Computed values

- acid dissociation [Pt(C₃H₃O₄)(H₂O)₃]⁺(aq) ⇌ [Pt(C₃H₂O₄)(H₂O)₂](aq) + H₂O + H⁺(aq), ligand, in any protonation state: malonate: ωB97M-V/SMD//B3LYP-D4 with 12 explicit outer waters (remark: this method missed its lab check; the method's mean absolute error on like measurements is 1.6 log units) negative base-10 logarithm of the acid dissociation constant at 25 °C -1.6, standard Gibbs free energy change for the reaction at 25 °C -9.0 kJ/mol
- a-Al₂O₃ with OH coverage of 7.2 nm⁻², C atom (in a molecule with no bond to the surface; bonded to 2 F and C; one of 2 alike) of intact adsorbed hexafluorobutadiene, adsorbed at a surface density of 0.90 × 10¹⁴ per cm²: r2SCAN ΔSCF on r2SCAN+rVV10 geometries (remark: not checked against measurements; one small patch, and a learned potential made the glass; the surface is metastable, as it has a lower form) C 1s core-level shift (CLS) from the line of C with bonds to 2 F and to C in gas-phase C₄F₆ -0.92 eV, initial-state C 1s binding energy shift with respect to C bound to 2 F and another C in gaseous C₄F₆ -0.14 eV, final-state contribution to the C 1s core-level shift relative to C bonded to 2 F and C in gas-phase C₄F₆ -0.78 eV
- cubic diamond (carbon), substitutional chlorine, total magnetic moment 1 μB for q = +2 and 2 μB for q = +1: r2SCAN meta-GGA (remark: the spin is unsure; the carrier changes its orbital on the way; other motions may carry the capture; the carrier moves to other atoms on the way, and a lower barrier may exist; such barriers missed their lab check, and real ones can be far lower) Marcus barrier for hole capture in charge state +1 0.02 eV
- amorphous oxide of Ga and Zn in the atomic ratio 5:1, Ga atom (bonded to 4 O; 3.95 Å from the defect) at interstitial H (charge +1; as a hydroxyl; nearest metals Ga at 2.4 Å, Ga at 2.4 Å, Ga at 2.5 Å, Ga at 2.9 Å and Zn at 3.1 Å): r2SCAN meta-GGA (remark: such values missed their lab check; a learned potential made the glass) gallium-71 quadrupolar coupling C_Q -20.5 MHz, EFG asymmetry parameter η 0.53
- the aqueous equilibrium [Zr(OH)2(H2O)6]²⁺ + C6H6O ⇌ [Zr(C6H5O)(OH)(H2O)6]²⁺ + H2O, ligand, in any protonation state: phenolate: PBE0-D3(BJ)/SMD//B3LYP-D4 with 12 explicit outer waters (remark: not checked against measurements, and ωB97M-V/SMD's mean absolute error on binding constants is 2.5 log units) log10 equilibrium constant (25 °C) 2.0
- amorphous In-Ga oxide (In:Ga = 1:2), O atom (bonded to 3 Ga; 2.79 Å from the defect) at an O vacancy (charge 0; the missing O was bonded to 3 Ga; nearest metals Ga at 1.5 Å, Ga at 1.6 Å, Ga at 2.6 Å, In at 3.1 Å and Ga at 3.4 Å): r2SCAN meta-GGA (remark: not checked against measurements; a learned potential made the glass; with the core hole its sign may differ) O 1s BE shift (initial state only) vs. mean O BE of the defect-free film 0.03 eV, O 1s binding energy shift without final-state effects, relative to the same atom in the absence of the defect -0.24 eV
- a shorted capacitor of wurtzite Ga0.67Sc0.33N (0001) between Ag(111) electrodes, 8 cation planes thick, ordered alloy with zigzag chains of the rarer cation, fcc Ag strained to fit the film, abrupt single-domain model: PBEsol on r2SCAN+rVV10 geometries (remark: not checked against measurements) out-of-plane electric field E_film (negative if opposed to the polarization P) -3.9 MV/cm
- surface reaction AlH(CH₃)₂(ads) → Al(CH₃)₂(ads) + H(ads) on Al/Ni-terminated NiAl(110) initially covered with CH₂CHCH₂ at 3.2 per nm², 0.94 nm² surface supercell: RPBE//rev-vdW-DF2 (remark: the layer rearranges into a lower form than its reference) transition-state energy relative to the separately adsorbed products 0.44 eV
- the reaction CH4* → CH3* + H* on Co/Si-terminated CoSi(100) precovered with 6.8 CH3 per nm², 1.17 nm² cell: r2SCAN+rVV10//rev-vdW-DF2 (remark: the same calculation in rev-vdW-DF2 missed its lab check on clean surfaces' barriers; the slab's lower magnetic state isn't used) activation barrier relative to the adsorbed reactant 1.05 eV, transition-state level on the energy profile, with the gas-phase reactant as zero 0.85 eV, ΔΔE_TS (covered − clean, each vs. gas phase) 0.47 eV
- surface reaction CH₃C(CH₂)NCH₂_ads → CH₃C(CH₂)NCH_ads + H_ads on NiSi(010) terminated by both Ni and Si atoms (axis convention b < a < c): rev-vdW-DF2 (remark: not checked against measurements) reaction energy at infinite separation of the adsorbed species 0.58 eV
- decomposition of surface-bound HCOOH to surface-bound COOH and H on Mo(110) with 3.6 coadsorbed PF₃ per nm², 1.12 nm² surface supercell: harmonic transition-state theory on optB88-vdW//rev-vdW-DF2 (remark: the same calculation in rev-vdW-DF2 missed its lab check on clean surfaces' barriers) log10 of the forward rate coefficient in s⁻¹ at 200 °C 9.7, log10 of the forward rate coefficient in s⁻¹ at 300 °C 10.4, log10 of the forward rate coefficient in s⁻¹ at 400 °C 10.9, common logarithm of the rate constant of the back reaction in s⁻¹ per site, at 300 °C and unit coverages 5.7
- MoS₂ 6-layer with stacking sequence AbA/BcB/CaC/BcB/AbA/BcB, stacking sequence read from the bottom up, capital letters denote anions: r2SCAN+rVV10 (remark: not checked against measurements) layer 5 contribution to the CBM (layers counted from the bottom) 100 %, layer 6 contribution to the CBM (layers counted from the bottom) 0.00 %
- amorphous oxide of In and Zn in the atomic ratio 2:1, O atom (bonded to 3 In and 1 Zn; 3.06 Å from the defect) at an O vacancy (charge +2; the missing O was bonded to 4 In and 1 Zn; nearest metals In at 2.3 Å, In at 2.3 Å, Zn at 2.4 Å, In at 2.4 Å and In at 2.5 Å): r2SCAN meta-GGA (remark: not checked against measurements; a learned potential made the glass; without the cell's charged background, about 0.2 eV higher per unit of positive charge; with the core hole its sign may differ) O 1s BE shift (initial state only) vs. mean O BE of the defect-free film 0.81 eV, O 1s binding energy shift without final-state effects, relative to the same atom in the absence of the defect 0.53 eV
- solid Fe(C15H19O)(C5H5) (C15H19O has SMILES c1c[cH-]c(OC2C3CC4CC(C3)CC2C4)c1), molecular crystal, space group P21/c, 4 formula units per primitive cell: rev-vdW-DF2 average Fe–C bond length 2.041 Å, smallest intermolecular C–H separation 2.61 Å, shortest intermolecular H···H distance 2.07 Å, smallest intermolecular O–H separation 2.46 Å, smallest intermolecular Fe–C separation 4.39 Å
- an N dangling bond (backed by two Si) with S in place of the N near the interface of Si3N4 on the polar faces of GaN, 5.4 Å into the amorphous Si3N4 from interface 1, the Ga face, (0001), of GaN against Si3N4: TASK (remark: one site in one model; one charge is only metastable; the glass itself may hold the carrier; the same calculation in HSE06 missed its lab check) (+1/0) charge transition level above the VBM of GaN 0.24 eV
- GaAs(110) slab with a single H adsorbed on every top-layer As and a single OH on every top-layer Ga, band of the rock of CH3 bonded to Si (the highest in wavenumber of 3 such; 3 modes per cell) at the reacting site after the step O-H* + SiMe3(NMe2) → O-SiMe3* + HNMe2, 1.4 nm² supercell: r2SCAN+rVV10 (remark: not checked against measurements; the product may have lower forms) out-of-plane IR intensity per cell 15 km/mol
- ruthenium monoaluminide [#221], interstitial bromine atom, ground-state configuration, 2 Al and 4 Ru around Br, matrix Al forced out of lattice positions: r2SCAN meta-GGA (remark: rough, from a coarse k-mesh) Ω_rel 28.3 Å3
- added argon atom in amorphous Ta₂N, in one cell, at the most stable site, with nearby atoms Ta 2.65, Ta 2.84, N 2.88, N 2.89, Ta 2.93, N 3.02, Ta 3.10, Ta 3.13, Ta 3.23 Å away, without zero-point energy: RPBE on rescaled r2SCAN geometries (remark: not checked against measurements; a site's energy may be too low, if the glass itself settled; a most stable site has a host atom moved to another place, and a lower one may have been missed; a learned potential made the glass) solution energy at the most stable site per atom, from Ar gas 3.02 eV
- β-Si₃N₄(0001) covered with NH₂ (6.0 nm⁻²) and NH (6.0 nm⁻²), band of the symmetric N-H stretch of NH2 bonded to Hf (the higher in wavenumber of 2 such; one mode per cell) at the reacting site after the step N-HfCl2(NH2)* + NH3 → N-HfCl(NH2)2* + HCl (earlier: HfCl4 binds at N-H and loses Cl as HCl, then NH3 replaces the grafted group's Cl with NH2, releasing HCl), 1.5 nm² supercell: rev-vdW-DF2 (remark: not checked against measurements; the product may have lower forms) out-of-plane IR intensity per cell 1.9 km/mol
- substitutional F on the O site in amorphous Ga-Zn-O (Ga:Zn = 1:1), on a threefold O site with Ga (1.86, 1.87 Å) and Zn (1.93 Å) neighbors in the defect-free host, Fermi energy at the conduction band edge, with respect to ½F₂ and ½O₂: r2SCAN meta-GGA (remark: a learned potential made the glass; not checked against measurements; one site in one model) formation energy in charge state +1 -0.75 eV
- otherwise clean Si(001)-(2×1) surface whose top layer is Ge, reaction SiHCl* → SiCl* + H* (decomposition of an adsorbed fragment; the group's H moves to a surface Ge atom that is two bonds from its site) bridging the two atoms of one dimer (Ge and Ge), 2.36 nm² surface cell: transition-state theory on r2SCAN+rVV10 (remark: this method missed its lab check on barriers) log10 of the barrier-crossing rate constant (k in s⁻¹) at 400 °C 5.0, log10 of the barrier-crossing rate constant (k in s⁻¹) at 600 °C 6.9, log10 of the barrier-crossing rate constant (k in s⁻¹) at 800 °C 8.0, log10 of the barrier-crossing rate constant (k in s⁻¹) at 1000 °C 8.8
- amorphous oxide of In and Ga in the atomic ratio 1:5, O atom (bonded to 3 Ga; 3.70 Å from the defect) at interstitial H (charge -1; as H on metal; nearest metals Ga at 1.5 Å, In at 2.5 Å, Ga at 2.8 Å, Ga at 2.9 Å and Ga at 3.2 Å): r2SCAN meta-GGA (remark: not checked against measurements; a learned potential made the glass; usually not the lowest form at this charge; without the cell's charged background, about 0.2 eV higher per unit of positive charge; with the core hole its sign may differ) O 1s BE shift (initial state only) vs. mean O BE of the defect-free film 0.06 eV, O 1s binding energy shift without final-state effects, relative to the same atom in the absence of the defect 0.18 eV
- gas-phase oxidative addition IrCp + CH3OH → IrH(CH3O)Cp: PW6B95-D3(BJ)//ωB97X-D3(BJ) (remark: the same calculation in ωB97M-V missed its lab check on activation energies; strong spin-orbit coupling is left out) ΔH‡(298 K) relative to separated reactants on the singlet surface -67.2 kJ/mol
- wurtzite AlN [P63mc], Co on Al's site, charge 0, spin 2, about Cs symmetry, nucleus: Al with 4 N at 1.88 to 1.90 Å, 3.13 Å from the atom with the most spin, mean of 2 alike: DD-PBE0 on HSE06 geometries (remark: the isotropic part lacks core polarization) isotropic component of the aluminum-27 hyperfine interaction 1.14 MHz, b(²⁷Al) = (A∥ − A_iso)/2 0.62 MHz
- H-transfer step from adsorbed CH₃NCH to the Pt(111) surface, CH₃NCH* → CH₂NCH* + H*: rev-vdW-DF2 (remark: this method missed its lab check) activation barrier relative to the adsorbed reactant 0.85 eV
- surface reaction SiH₄_ad → SiH₃_ad + H_ad on Si-terminated NbSi₂(101̄2) in the presence of 16.3 coadsorbed F per nm², 1.53 nm² surface supercell: harmonic transition-state theory on optB88-vdW//rev-vdW-DF2 (remark: the same calculation in rev-vdW-DF2 missed its lab check on clean surfaces' barriers; the layer has a lower arrangement that the search missed; the surface itself rearranges; the layer rearranges into a higher form than its reference, and a lower one may exist; may include a further rebuilding of the surface) log10 of the reactive sticking probability at 300 °C, assuming no blocking by the layer -14.8
- ZrC [Fm-3m], Mn on Zr's site, rich limits set by the pure elements or spontaneous vacancies, ignoring other compounds: PBEsol on r2SCAN geometries (remark: not checked against measurements) Mn impurity formation energy in the Zr-rich limit, referenced to bulk Mn 3.04 eV, Mn impurity formation energy in the C-rich limit, referenced to bulk Mn 2.07 eV
- Re_3 on ML 1T-PtSe₂, most stable three-dimensional or standing geometry: r2SCAN+rVV10 shortest Re-Re distance in the cluster 2.27 Å, d_min to surface Se 2.37 Å, Q_Bader of the cluster 0.90 e, cluster net spin magnetic moment from Hirshfeld analysis 0.7 Bohr magnetons, binding energy of the cluster to the surface, relative to the free cluster in the same frozen geometry (positive if bound) 5.40 eV
- SiH₃SiHSiH₃ adsorbed on Si-terminated TaSi₂(101̄2) precovered with 6.5 I per nm², 1.53 nm² surface supercell: rev-vdW-DF2 (remark: the surface itself rearranges; the layer rearranges into a higher form than its reference, and a lower one may exist; an adsorbate has partly split; the search may have missed a lower arrangement of the layer) net adsorbate charge (Bader partitioning of the electron density) -0.16 e, change in surface work function after adsorption -0.07 eV, largest harmonic frequency of the adsorbed species 2183 cm⁻¹
- Al(N(CH₃)₂)(C₂H₅)* → Al(C₂H₅)* + N(CH₃)₂* on the Al-terminated D0_23-ZrAl₃(110) surface: rev-vdW-DF2 (remark: this method missed its lab check) activation barrier relative to the adsorbed reactant 0.72 eV
- tetragonal rutile tin(IV) oxide, substitutional vanadium impurity at the tin site, lowest-energy configuration for each charge state: r2SCAN meta-GGA (remark: not checked against measurements) relaxation volume of the defect with charge -1, electron chemical potential at the VBM -2.6 Å3, relaxation volume in charge state -1 with the Fermi level at the conduction band minimum -11.2 Å3
- amorphous phase of In-Ga-Zn-O with 1:4:1 cation stoichiometry, O atom (bonded to 2 Ga and 1 Zn; 3.91 Å from the defect) at interstitial H (charge -1; as H on metal; nearest metals Ga at 1.6 Å, Zn at 1.8 Å, Ga at 2.8 Å, Ga at 2.9 Å and Ga at 3.0 Å): LAK on r2SCAN geometries (remark: such values missed their lab check; a learned potential made the glass; usually not the lowest form at this charge) oxygen-17 quadrupolar coupling C_Q 5.61 MHz